[PET-OMat-S (machine-learned potential)] V₂TiZrSi₈ (P1, triclinic), neutral Vac_V defect (10-fold site), 36-atom simulation cell, with respect to the elemental phases: formation energy = 1.85 eV
[SevenNet-0 (machine-learned potential)] Au₃BaSi (I4mm, tetragonal), neutral V_Au defect (9-fold site), 25-atom simulation cell, with respect to the elemental phases: formation energy = 0.38 eV
[r2SCAN] Fe7Pt (Im-3m), neutral Fe vacancy (next to 8 Fe), 32-atom cell, Pt-rich: formation energy = 1.72 eV
[rVV10] AgSe2O5 (P-1), neutral Cu interstitial, 32-atom cell, from the pure elements (remark: doubtful: a label or description may not fit the structure that was computed): formation energy = -0.35 eV
[PET-OMat-S (machine-learned potential)] Heusler InAu₂Er, neutral V_In defect, 32-atom simulation cell, with respect to the elemental phases: formation energy = 1.33 eV
[r2SCAN+SOC] NbTi₄N₄ (I4/m, tetragonal), neutral V_Ti defect, 36-atom simulation cell, with respect to the elemental phases (remark: doubtful: it includes the strain energy of another functional's geometry): formation energy = 3.74 eV
[r2SCAN] InPt₂Hf₂Sb (Fdd2, orthorhombic), neutral V_In defect, 24-atom simulation cell, with respect to the elemental phases: formation energy = 3.95 eV
[MACE-MPA-0 (machine-learned potential)] SrCoRuGe2 (I-4m2), neutral Ge vacancy, 25-atom cell, from the pure elements: formation energy = 2.95 eV